Ir(111)-(2×2)-O (θ = 1/4, fcc sites), surface Ir atom (bonded to 9 Ir, and to 2 Si of the adsorbate; 1.3 Å below the adsorbate-free surface's top heavy atom) beside reacted Si2H6 (split into HOSi (with O from the slab, on Ir), 4 × H (on Ir) and SiH (on Ir and O)), at a coverage of 0.98/nm² / r²SCAN on r²SCAN+rVV10 geometries (remark: other products may be lower) / Bader charge of Ir (ground state) -0.08 e / Bader charge of Ir (with the core hole, counting its charge) -0.23 e